Simulation summary

Mg₂Hg₂SSe₃ (R3m)
functional: PET-OMat-S (machine-learned potential)
mean atomic volume: 27.9 Å3/atom

In₆GaAs₇ (R3)
functional: GAM
mean atomic volume: 30.0 Å3/atom

Pb₃CdSe₄ (Amm2), at 1 GPa
functional: evGW0@PBEsol
median optical transition energy: 3.167 eV

Au₂As₂SeS (Pc)
functional: TM
remark: doubtful: it includes the strain energy of another functional's geometry
E_form: -0.03 eV/atom